First-principles data

ferroelectric orthorhombic HfO$_2$, point defect He$_\text{i}$, at the lowest point of the migration energy curve / r2SCAN (remark: a rival form or path lies close; not checked against measurements) / lowest eigenvalue of the elastic dipole tensor in charge state 0 (positive for lattice expansion): 4.4 eV / intermediate principal elastic dipole component, charge 0 (sign convention: positive = expansive): 6.0 eV / largest eigenvalue of the defect force-dipole tensor at charge 0 (positive when the defect expands the lattice): 8.1 eV
Cl/Si(001)-(2×1) (fully covered apart from the reacting sites), band of the symmetric As-Cl stretch of Cl bonded to As (one mode per cell) at the reacting site after the step AsCl3(g) → AsCl2* + Cl* (at the two atoms of one dimer (bare Si and bare Si)), cell covering 2.4 square nanometres / r2SCAN+rVV10 (remark: the product may have lower forms) / ⟨d⟩ of the stretching bonds: 2.182 Å / Cartesian interatomic force constant along the bond: 12.3 eV/Å²
amorphous InGaZnO4 (cooled at 270 K/ps), O atom (bonded to 3 In; to 2 In and 1 Ga without the defect; 2.54 Å from the defect) at interstitial H (charge -1; as a hydroxyl; nearest metals Zn at 2.6 Å, Zn at 2.7 Å, Zn at 2.8 Å, In at 2.9 Å and In at 3.3 Å) / LAK on r2SCAN geometries (remark: such values missed their lab check; a learned potential made the glass; metals trap two of the electrons, and in HSE06 such forms are almost never as stable as charge +1; includes a lasting rearrangement of the glass) / ¹⁷O quadrupole coupling constant (C_Q): 4.68 MHz
oxygen vacancy near the a-HfO$_2$/a-In$_3$GaZn$_2$O$_8$ interface, 2.0 Å into the amorphous In3GaZn2O8 from interface 2, total charge +2, reaction: H in the O vacancy + H on a nearby anion → the vacancy + H2 / r2SCAN (remark: one path at one site in one model; only H's modes are counted, with one too many at the saddle; not checked against measurements) / vibrational zero-point term in the forward activation barrier for ¹H: -0.086 eV / zero-point energy contribution to the forward reaction barrier for deuterium: -0.061 eV / ΔZPE of the reverse barrier with hydrogen: 0.004 eV / zero-point correction to the reverse barrier with deuterium: 0.003 eV / ZPE correction to ΔE$_{rxn}$ with ordinary hydrogen (protium): -0.089 eV / ZPE correction to ΔE$_{rxn}$ with D in place of H: -0.063 eV
a-SiO$_2$ with an OH site density of 4.1 sites/nm², reaction O-[C8H11O2Si]* + MoCl5 → O-MoCl4* + [C8H11O2Si]Cl at a full inhibitor layer of trimethoxy(phenyl)silane (bound by SiPh(OMe)3 + H* → SiC8H11O2* + CH4O; 2.1 per nm²), cell footprint 1.45 nm², gas pressure set to 10 Pa / transition-state theory on optB88-vdW//r2SCAN+rVV10 (remark: not checked against measurements; an unconfirmed saddle; one patch of a glass that a learned potential made; the slab has a lower form; with estimated vibrations) / log₁₀ of the net reaction rate per surface site (s⁻¹) at 250 °C, side reactions ignored: -14.5 / log₁₀ of the net reaction rate per surface site (s⁻¹) at 400 °C, side reactions ignored: -11.5 / log₁₀ of the net reaction rate per surface site (s⁻¹) at 550 °C, side reactions ignored: -9.6
Si dangling bond (backed by two Si and one O) with B in place of the Si near the interface of HfO2/SiO2 on Si(001), 0.6 Å below the upper SiO$_2$/Si(001) interface (interface 1), in the Si / HISS (remark: one site in one model; shallow levels aren't counted) / q for all E$_F$ within the Si band gap: 0.00 e
reaction Co(EtCp)* → Co* + (EtCp)* on Co(0001) / optB88-vdW//rev-vdW-DF2 (remark: this method puts whole depositions too far uphill) / reaction energy at infinite separation of the adsorbed species: 0.35 eV
reaction Ir(CH2CHCH2)3(g) → Ir(s) + 2 CH2CCH2(g) + 3/2 C2H2(g) + 2 H2(g) / RPBE//rev-vdW-DF2 (remark: this method missed its lab check, putting depositions too far uphill) / electronic energy change of the reaction, ΔE: 4.74 eV / Gibbs reaction energy at 200 °C, all gases at 1 bar each: 0.73 eV / Gibbs reaction energy at 300 °C, all gases at 1 bar each: 0.03 eV / Gibbs reaction energy at 400 °C, all gases at 1 bar each: -0.66 eV
oxygen vacancy in amorphous gallium–zinc oxide (Ga:Zn atomic ratio 1:1), independent structural model 1 with 162 atoms / HSE06 (relaxed in HSE06) + transition-state theory with r2SCAN prefactors (remark: a learned potential made the glass; not checked against measurements) / log₁₀(D / cm² s⁻¹) at 100 °C for E$_F$ = E$_{CBM}$, including trapping at q = 0: -28.2 / log₁₀(D / cm² s⁻¹) at 200 °C for E$_F$ = E$_{CBM}$, including trapping at q = 0: -22.2 / log₁₀(D / cm² s⁻¹) at 300 °C for E$_F$ = E$_{CBM}$, including trapping at q = 0: -18.2 / log₁₀(D / cm² s⁻¹) at 400 °C for E$_F$ = E$_{CBM}$, including trapping at q = 0: -15.5
ZrSiO4 (space group I41/amd), interstitial H, in its lowest form at each charge / r2SCAN (remark: not checked against measurements) / (1+/1-) defect level above the top of the valence band: 3.85 eV / pressure coefficient of the (+1/-1) transition level relative to the valence band maximum: 3 meV/GPa / rate of change with pressure of E$_C$ − E$_T$ for the (+1/-1) level: 25 meV/GPa
bare Ru(0001), reaction BuCCH → C6H9* + H* (by C-H scission; BuCCH = 1-hexyne), 1.01 nm² cell, gas at 10 Pa / transition-state theory on r2SCAN+rVV10 (remark: this method missed its lab check on sticking probabilities; assumes that the H is carried off) / log₁₀ of the net reaction rate per surface site (s⁻¹) at 150 °C, side reactions ignored: 4.5 / log₁₀ of the net reaction rate per surface site (s⁻¹) at 250 °C, side reactions ignored: 4.4 / log₁₀ of the net reaction rate per surface site (s⁻¹) at 350 °C, side reactions ignored: 4.4 / log₁₀ of the net reaction rate per surface site (s⁻¹) at 450 °C, side reactions ignored: 4.3
a-InGaZnO (In:Ga:Zn = 4:2:3), O atom (bonded to 2 In, 1 Ga and 1 Zn; to 2 In, 2 Ga and 1 Zn without the defect; 2.37 Å from the defect) at an O vacancy (charge +2; the missing O was bonded to 2 In and 1 Ga; nearest metals In at 2.3 Å, In at 2.3 Å, Ga at 2.4 Å, Zn at 2.6 Å and Zn at 3.4 Å) / HSE06 on r2SCAN geometries (remark: such values missed their lab check; a learned potential made the glass) / ¹⁷O quadrupole coupling constant (C_Q): -3.25 MHz